Computed values

With transition-state theory on r²SCAN+rVV10, we obtain for the reaction O-H* + O-Ti(OEt)3* → (O)2Ti(OEt)2* + EtOH (later ligand exchange; following O-H* + Ti(OEt)4 → O-Ti(OEt)3* + EtOH; the grafted Ti is bonded to one O of the surface) on amorphous SiO2 with 4.1 OH per nm² (1.45 nm² cell) (remark: this method missed its lab check on barriers; may be largely strain; one patch of a glass that a learned potential made; the products lie above the transition state) a decimal log of the per-second rate constant for surmounting the reaction barrier at 100 °C of 5.5, a decimal log of the per-second rate constant for surmounting the reaction barrier at 200 °C of 6.9, a decimal log of the per-second rate constant for surmounting the reaction barrier at 300 °C of 7.8 and a decimal log of the per-second rate constant for surmounting the reaction barrier at 400 °C of 8.4.